Simulation summary

* Ti3Co5 in Pbam, neutral Ti vacancy (10-fold site), 32-atom cell, Ti-rich: SOGGA (remark: doubtful: it includes the strain energy of another functional's geometry) E_form 3.47 eV
* NbO₁₀Ta₂V in Amm2, orthorhombic, neutral oxygen vacancy (site 2 of 6), 28-atom cell, chemical potentials of the pure elements: r2SCAN E_form 4.06 eV
* PtRhSi in F4̄3m, cubic, neutral silicon vacancy, 48-atom cell, chemical potentials of the pure elements: r2SCAN E_form 4.78 eV
* Co₁₂NbTaW₂ in Pmm2, orthorhombic, neutral tungsten vacancy (site 2 of 2), 32-atom cell, chemical potentials of the pure elements: TM (remark: doubtful: it includes the strain energy of another functional's geometry) E_form 4.17 eV
* BrH₄ILi₂O₂ in Pmm2, orthorhombic, neutral iodine-on-bromine antisite defect, 40-atom cell, chemical potentials of the pure elements: HSE06 E_form 0.57 eV
* HfIr₄Zn₂Zr in P4/mmm, tetragonal, neutral iridium vacancy, 32-atom cell, chemical potentials of the pure elements: HSE06 (remark: doubtful: it includes the strain energy of another functional's geometry) E_form 2.08 eV
* Pb6SnS7 in Immm, neutral Cu interstitial, 28-atom cell, from the pure elements: LDA (remark: doubtful) E_form 1.24 eV
* Al₄Cu₂Ni in I4/mmm, tetragonal, neutral copper vacancy, 28-atom cell, chemical potentials of the pure elements: r2SCAN E_form 0.49 eV
* Ag7Cu in Cmmm, neutral Ag vacancy (next to 12 Ag), 32-atom cell, Ag-rich: r2SCAN E_form 0.81 eV
* Al₇Ga₅ in C2/m, monoclinic, neutral aluminum vacancy (next to 8 Al and 4 Ga), 36-atom supercell, Al-rich conditions: HSE06 (remark: doubtful: it includes the strain energy of another functional's geometry) E_form 0.02 eV
* GeInPd₅ in P4/mmm, tetragonal, neutral germanium vacancy, 28-atom cell, chemical potentials of the pure elements: PET-MAD-S 1.6 (machine-learned potential) E_form 3.42 eV
* Al₂As₃Ga in Pm, monoclinic, neutral arsenic vacancy (site 1 of 6), 24-atom cell, chemical potentials of the pure elements: PBEsol (remark: doubtful) E_form 3.23 eV
* O₈Sn₇Zn in Amm2, orthorhombic, neutral tin vacancy (site 1 of 5), 32-atom cell, chemical potentials of the pure elements: r2SCAN+D3(BJ) E_form 2.18 eV
* AlRu₄Ti₃ in Pmmm, orthorhombic, neutral ruthenium-on-aluminum antisite defect, 32-atom cell, chemical potentials of the pure elements: r2SCAN E_form 2.66 eV
* Al₄CrHf in Pmma, orthorhombic, neutral interstitial nitrogen atom, 24-atom cell, chemical potentials of the pure elements: HSE06 (remark: doubtful: it includes the strain energy of another functional's geometry) E_form -0.83 eV
* MgZn5S5Te in P3m1, neutral S-on-Te antisite, 48-atom cell, from the pure elements: HSE06 E_form -1.19 eV
* Pb7S5Se2 in I4/mmm, neutral S vacancy (site 3 of 3), 28-atom cell, from the pure elements: LDA E_form 2.32 eV
* Al₄MnRu₅ in P4/mmm, tetragonal, neutral manganese-on-aluminum antisite defect (site 2 of 2), 40-atom cell, chemical potentials of the pure elements: r2SCAN E_form 0.81 eV
* Cd3ZnS4 in Cc, neutral Cd vacancy (site 3 of 3), 32-atom cell, from the pure elements: MACE-MPA-0 (machine-learned potential) E_form 2.68 eV
* Ni3Cu3Sn2 in Pmmm, neutral Sn-on-Ni antisite (next to 4 Cu, 4 Ni and 4 Sn), 32-atom cell, from the pure elements: r2SCAN+rVV10 E_form 1.47 eV
* TaW3S5Se3 in P1, neutral Se vacancy (site 1 of 3), 24-atom cell, from the pure elements: r2SCAN+D3(BJ)-ATM E_form 3.37 eV
* Zn7S3Te4 in Imm2, neutral S vacancy (site 1 of 2), 28-atom cell, from the pure elements: r2SCAN+D4 E_form 4.03 eV
* CoH₆Rb₃ in Fm3̄m, cubic, neutral rubidium self-interstitial, 40-atom cell, chemical potentials of the pure elements: PBEsol E_form 4.17 eV
* F₆SrZn₂ in P3̄1m, trigonal, neutral zinc vacancy, 27-atom cell, chemical potentials of the pure elements: SevenNet-l3i5 (machine-learned potential) E_form 7.99 eV
* C₃CrTa₂ in P3̄m1, trigonal, neutral chromium-on-tantalum antisite defect (site 1 of 3), 48-atom cell, chemical potentials of the pure elements: SevenNet-l3i5 (machine-learned potential) E_form 1.67 eV
* Au3In in Pm-3m, neutral Au vacancy, 32-atom cell, Au-rich: r2SCAN (remark: doubtful) E_form -0.01 eV
* La5Ga4Al in P4/mmm, neutral Ga vacancy (site 1 of 2), 40-atom cell, from the pure elements: vdW-DF3-opt1 (remark: doubtful: it includes the strain energy of another functional's geometry) E_form 1.53 eV
* Hf₃S₅Te₃Zr in Pm, monoclinic, neutral sulfur vacancy (site 2 of 5), 24-atom cell, chemical potentials of the pure elements: rVV10 E_form 4.19 eV
* Ge₃Pt₄SiTi₄ in R3m, rhombohedral, neutral platinum vacancy (site 3 of 4), 36-atom cell, chemical potentials of the pure elements: HSE06 (remark: doubtful: it includes the strain energy of another functional's geometry) E_form 4.16 eV
* AlIrRuZr in F4̄3m, cubic, neutral aluminum vacancy, 32-atom cell, chemical potentials of the pure elements: HSE06 (remark: doubtful: it includes the strain energy of another functional's geometry) E_form 5.88 eV
* BiCsNaTl in R3m, rhombohedral, neutral thallium self-interstitial, 32-atom cell, chemical potentials of the pure elements: optB86b-vdW (remark: doubtful: it includes the strain energy of another functional's geometry) E_form 0.67 eV
* In5P3AsSb in Cm, neutral In vacancy (next to 2 As, 1 P and 1 Sb), 30-atom cell, from the pure elements: MACE-MPA-0 (machine-learned potential) E_form 1.89 eV